Q: What does PBEsol on rescaled r2SCAN geometries give for an extra H atom in amorphous W2N (mean over cells, without zero-point energy) (remark: not checked against measurements; for H in metallic glasses such barriers are mostly above the measured ones; a learned potential made the glass)?
A: The activation energy for permeation per atom relative to H2 gas is 0.55 eV.

Task: estimate the rev-vdW-DF2 on r2SCAN+rVV10 geometries result for one H2O molecule in HfSiO4 glass (at the minimum-energy site of one simulation cell, centre 2.46 Å from the closest atom of the guest-free glass, closest contact H···O = 1.72 Å) (remark: not checked against measurements; a learned potential made the glass; for the intact gas, which may also react with the glass).
Answer: dissolution energy (referenced to the free gas, negative if favorable) -1.55 eV

Task: estimate the CCSD(T)//ωB97X-D3(BJ) result for the gas-phase ion-pair formation e⁻ + MgMeCl → MgMe⁺ + Cl⁻ + e⁻ (remark: not checked against measurements).
Answer: 0 K thermochemical limit for the reaction 7.98 eV

Task: estimate the r2SCAN meta-GGA result for N_O in the Pt(111)/a-ZrO2/Pt(111) stack (mixed Pt/Zr site (1 Pt, 3 Zr), 1.0 Å from the electrode's outermost plane at interface 1, 9.9×10¹³ cm⁻²) (remark: one site in one model; the defect moves or rebonds away from this site; includes a wider rearrangement of the stack; another form of the defect shifts it differently; only its sign was checked against measurements).
Answer: shift in electron barrier height (positive if the EWF increases) -0.13 eV

Q: What does DD-r2SCAN give for the vacancy-O pair (V_Si–O_N) in disilicon dinitride oxide [Cmc2_1, orthorhombic] (lowest formation energy configuration for each q) (remark: the supercell may bias an open shell's anisotropy; not checked against measurements)?
A: The biaxial strain coefficient of the formation energy, (001) plane, tensile strain positive, charge state q = 0 is 88 meV/% and the formation energy change per unit tensile strain under [100] uniaxial stress, defect charge 0 is 46 meV/%.

Q: What does RPBE//rev-vdW-DF2 give for cleavage of bromine from surface-bound SiBr3CH3, with SiBr2CH3 and Br both staying adsorbed, on Mo3Si(110) terminated by silicon (remark: not checked against measurements; an adsorbed state has a lower form, perhaps behind a barrier)?
A: The ΔE_r (each adsorbed species calculated separately) is -0.98 eV.

Q: What does HSE06 on r2SCAN geometries give for germanium on a nitrogen site at a coherent twin boundary (CTB) on (111) in boron nitride [F-43m, cubic] (rotation twin, q = -1) (remark: not checked against measurements)?
A: The dopant segregation energy at the site closest to the fault plane, taken from the side of the polar fault with the lower dopant energy, negative values meaning segregation is favored is -0.147 eV.

Task: estimate the r2SCAN-D4//ωB97X-D3(BJ) result for electron-impact dissociative attachment of RuH2Cl2 gas forming RuH2Cl and Cl⁻ (remark: not checked against measurements; a species has a lower, rearranged form).
Answer: 0 K thermochemical limit for the reaction 0.49 eV